Simulation summary

Within r²SCAN, Sr2Ag4In3 (Cmce) is found to have a ρ × λ (worst axis) of 20.9 ×10⁻¹⁶ Ω m².